Calculated properties

gas-phase reaction NbF5(PMe3) → NbF5 + PMe3 / ωB97M(2)//PBE0-D3(BJ) (remark: not checked against measurements) / DH_298 (bond dissociation enthalpy): 111.6 kJ/mol
S_Ru at the RuAl(110)//Ti(0001) CSL interface, solute coverage 1 atom per 1.26 nm², 10:18 coincidence cell, 5.3° rotation, Ti strained -2.2% and -4.2% / RPBE (remark: the same calculation in r2SCAN missed its lab check; an idealized interface, with no sites tried inside the Ti; the conductor would break within itself first) / change in Griffith work of interfacial separation per solute atom (Rice-Wang, negative if embrittling), solute on the titanium fracture surface: -3.22 eV
an O vacancy with added N near the interface of amorphous Al2O3 on amorphous InGa3Zn2O8, 5.2 Å into the amorphous Al2O3 from interface 1 / HSE06 hybrid DFT (remark: one site in one model) / total spin magnetisation in charge state -1: 0.00 μ_B / nearest-neighbor distance of the N atom, to Al, charge state -1: 1.843 angstrom / IAO charge of the N atom, charge state -1: -1.11 e
gas-phase dissociative ionization e⁻ + Zr(OMe) → Zr + OCH3⁺ (rearranged) + 2 e⁻ / B2GP-PLYP-D3(BJ)//ωB97X-D3(BJ) (remark: not checked against measurements; spin-contaminated; an atom's spin-orbit lowering may be too small) / 0 K thermochemical threshold energy: 12.00 eV
CC(O)O/Rh(211) / rev-vdW-DF2 (remark: this method missed its lab check) / formation energy referenced to gas-phase CH4, H2O and H2: 2.60 eV
the gas-phase dissociation NbF2Cl3⁻ → NbF2Cl2 + Cl⁻ / ωB97M-V//ωB97X-D3(BJ) (remark: not checked against measurements) / fragmentation energy at 0 K: 2.75 eV
clean Pt(111) surface, reaction HfCl4 → HfCl3* + Cl* at a full inhibitor layer of (dimethylamino)trimethylsilane (bound by SiMe3(NMe2) → SiC5H14N* + ½ H2; 1.8 per nm²), less one molecule per cell,, 1.67 nm² surface unit cell / optB88-vdW//r²SCAN+rVV10 (remark: not checked against measurements; an unconfirmed saddle) / apparent activation energy relative to the separated reactants: -1.83 eV / activation energy E_a referenced to the adsorbed state: 0.38 eV / transition-state energy difference between the inhibited and uninhibited surfaces (inhibited − uninhibited, each at its best site): -0.61 eV
solid Nd(C12H22NO2)3 (C12H22NO2 has SMILES CCC(C=C([O-])C(C)(C)C)=NCCOC), P-1 molecular crystal with 2 formula units in the primitive unit cell / rev-vdW-DF2 / mean r(Nd–O): 2.486 angstrom / mean r(Nd–N): 2.582 angstrom / shortest nonbonded H...H distance between molecules: 1.88 angstrom / closest intermolecular C···H contact: 2.68 angstrom / shortest nonbonded C...C distance between molecules: 3.43 angstrom / closest intermolecular Nd···C contact: 4.07 angstrom
Si(100)(2×1) with two F atoms per dimer (one on each Si), etch step (*Si)2(*SiF)CF + HF(g) → (*Si)(*SiF)CHF + *SiF (HF breaking the C-Si back bond; C in place of the reacting Si atom), 1.18 nm² supercell / r²SCAN+rVV10 (remark: its k-points omit Γ, so the gap may be too wide) / vacuum-aligned HOMO level of the starting slab: -6.78 eV / slab LUMO energy vs. vacuum before the reaction step: -5.40 eV
MeSO3H adsorbed on dried amorphous SiO2, with strained, exposed Si and 1.4 free OH per nm², adsorbed as the whole molecule, 0.69 per square nanometre / r²SCAN+rVV10 (remark: one small patch, and a learned potential made the glass; the surface is metastable, as it has a lower form; at best metastable, as a reacted form is lower in r2SCAN+rVV10) / total Bader charge summed over the adsorbate atoms, net of nuclear charge: -0.01 e / adsorption-induced vacuum level shift: -0.28 eV
oxygen vacancy near the a-Al2O3/a-In3GaZn2O8 interface, 5.1 Å into the amorphous Al2O3 from interface 2, total charge +2, reaction: H in the O vacancy + H on a nearby anion → the vacancy + H2 / r2SCAN meta-GGA (remark: one path at one site in one model; the H2 is bound to the site; an end point may not be fully relaxed; not checked against measurements) / ΔE‡ (forward): 0.93 eV / reverse reaction barrier: 0.06 eV / reaction energy, ΔE: 0.87 eV
the gas-phase ligand exchange MoO2Br2 + BCl3 → MoO2BrCl + BBrCl2 / PBE0-D3(BJ)//ωB97X-D3(BJ) (remark: not checked against measurements) / enthalpy of the singlet transition state for step 1 of 2 relative to the separated reactants at 298 K: 33.4 kJ/mol